transition-state theory on optB88-vdW//r²SCAN+rVV10 gives the reaction ZrCl4 → ZrCl3* + Cl* on amorphous Si3N4 with 4.3×10¹⁴ cm⁻² NH2 and 4.3×10¹⁴ cm⁻² NH (1.16 nm² supercell, gas pressure 10 Pa) (remark: r2SCAN+rVV10 missed its lab check on sticking probabilities; its edge-sharing tetrahedra may be unusually reactive; one patch of a glass that a learned potential made; the slab has a lower form; with estimated vibrations) a lg(k/s⁻¹) for the reaction starting from the adsorbed state, 250 °C of 0.1.
r²SCAN+rVV10 predicts that the reaction Si-CH3 + HF → Si-F + CH4 of one molecule with one Si-CH3 bond in Si40C44H60 model of a-SiC:H at 42 at% H (averaged over 3 representative bonds) (remark: this method missed its lab check on reaction energies; the glass is a bond-switching model) has a ΔE_rxn (vs. free molecule + empty glass, by-product removed to the gas phase, negative = favourable) of -1.70 eV.
r²SCAN + Landauer transport predicts that the CsCl-type NiAl(110) / Al-terminated θ-CuAl2(110) junction (bottom-up, matched 7:4 in-plane cells, ≤ 2.6% lattice strain, aligned close-packed directions) (remark: this method missed its lab check on sharp joins of pure metals; an idealized interface; may not be converged; a lower structure may exist) has a RA product of 0.949 fΩ m², an avg. electron reflectance as seen from the bottom NiAl side of 51.5 %, an average reflection probability of electrons arriving from the overlying CuAl2 of 42.9 % and a Landauer conductance per unit cross-sectional area of 0.4975 ×10¹⁵ S/m².
r²SCAN+rVV10 predicts that SiH2Br2 adsorbed on α-cristobalite SiO2(101) with 4.9 single silanols per nm² (coverage 0.61 per nm², intact) has a substrate deformation energy E_def,sub of 0.06 eV, an adsorbate deformation energy of 0.01 eV, a ΔE_int of the deformed adsorbate and slab of -0.53 eV, a non-local van der Waals contribution to the adsorption energy of -0.26 eV, a change in zero-point energy upon adsorption of 0.01 eV and a highest adsorbate harmonic frequency of 2293 cm-1.
r²SCAN with HSE06 band edges + a polaron self-interaction correction predicts that the La_Al defect in sapphire (alumina) (remark: less sure for a partly filled d or f shell; the host's gap may be too narrow) has a (0/+) CTL above the VBM of 1.50 eV and a (0/+) CTL below the CBM of 6.61 eV.
DD-PBE0 gives one added water molecule (whole or as two hydroxyls) in amorphous In-Ga oxide (In:Ga = 2:1) (at a site beside a void where it rests at charge 0 as two hydroxyls, with O bonded to Ga at 1.86 Å, In at 2.16 Å, and O bonded to Ga at 1.87 Å, In at 2.17 Å) (remark: a learned potential made the glass; not checked against measurements, and a related check on crystals missed; one site in one model) an energy change on splitting the molecule into two hydroxyl groups of -0.76 eV.
rev-vdW-DF2 gives CHC adsorbed on Rh(111) precovered with 13.9 O per nm² (1.01 nm² cell) (remark: this method missed its lab check on clean surfaces) a reaction energy of formation from gaseous CH4 and gaseous H2 of 5.22 eV and a change in adsorption energy relative to the clean surface (positive = weaker binding) of 2.78 eV.
r²SCAN molecular dynamics predicts that one impact of a neutral 25 eV Ar atom on bare Cu(111) (incident along the normal, aimed at a point 0.1 Å from the middle of the widest gap between the top atoms, on a line that passes 1.36 Å from Cu at the top and 1.47 Å from Cu at the top, slab at 0 K, depths below the host's highest atom, negative above it) (remark: one trajectory, not a mean) has a projectile depth position (t = 36.6 fs) of -0.42 Å, a projectile depth position (t = 78.4 fs) of -0.31 Å, a projectile depth position (t = 106.8 fs) of -0.92 Å, a projectile depth position (t = 129.2 fs) of -1.57 Å, a projectile depth position (t = 149.5 fs) of -2.22 Å and a projectile depth position (t = 169.3 fs) of -2.87 Å.
HSE06 ΔSCF on r²SCAN geometries predicts that an In atom (with a share of the trapped electrons; neighbours O at 2.14, 2.19, 2.25, 2.32 and 2.40 Å; nearest metal Zn at 2.73 Å; 2.82 Å from the defect) at interstitial H (charge -1; as a hydroxyl; nearest metals Zn at 2.4 Å, Zn at 2.6 Å, In at 2.8 Å, In at 2.8 Å and In at 2.9 Å) in amorphous InGaZnO4 (remark: not checked against measurements; a learned potential made the glass; it may ionize in a larger cell; metals trap two of the electrons, and in HSE06 such forms are almost never as stable as charge +1; without the cell's charged background, about 0.2 eV higher per unit of positive charge) has an In 3d core-level shift (CLS) from the mean In binding energy in the pristine film of -1.00 eV.
r2SCAN gives oxygen interstitial defect in a-In-Zn-O, In/Zn = 5/1 (charge -1, with O bonded to Zn at 2.11 Å, In at 2.24 Å, In at 2.24 Å, In at 2.38 Å) (remark: a learned potential made the glass) a Bader charge q_Bader of that O of -1.05 e.
ωB97M-V//ωB97X-D3(BJ) predicts that gaseous NiCl(NH2)⁻ (anion of: amidochloronickel) has a multiplicity of the electronic ground state of 2.
ωB97M(2)//PBE0-D3(BJ) predicts that gaseous WOI has an energy of the broken-symmetry doublet relative to the quartet of 54.2 kJ/mol.
HSE06 on r²SCAN geometries gives an O atom (bonded to 2 In and 1 Ga; 3.30 Å from the defect) at an O vacancy (charge +2; the missing O was bonded to 2 In and 1 Ga; nearest metals In at 2.5 Å, In at 2.6 Å, Ga at 2.9 Å, Ga at 3.1 Å and In at 3.5 Å) in amorphous oxide of In and Ga in the atomic ratio 3:1 (remark: such values missed their lab check; a learned potential made the glass) a ¹⁷O NMR quadrupolar coupling parameter C_Q of 3.78 MHz.
r²SCAN+rVV10//rev-vdW-DF2 gives surface-bound CH3NH2 on (210)-oriented HfSi (silicon termination, axial lengths b < c < a) (remark: the same calculation in rev-vdW-DF2 missed its lab check) an adsorption energy, with more negative values meaning stronger binding of -1.61 eV and a formation energy (gas-phase references: CH4, NH3, H2) of -0.46 eV.
r²SCAN on PBEsol geometries gives W on Ir's site at the 1/2⟨110⟩ 60° dislocation in Ir [Fm-3m] (Burgers vector 1/2⟨110⟩, line along ⟨110⟩, glide plane (111), one defect per 8.1 Å of line) (remark: this method missed its lab check in other metals) an E_b to the dislocation, positive if attractive of 0.34 eV.
PBE0-D3(BJ)/SMD//B3LYP-D4 with no outer waters predicts that the aqueous conversion of [Sc(H2O)7]³⁺ (capped octahedral, singlet) to [Sc(H2O)6]³⁺ (octahedral, singlet) (liquid water as the balancing species) (remark: not checked against measurements) has a ΔG⦵ at 25 °C of -6.2 kJ mol⁻¹.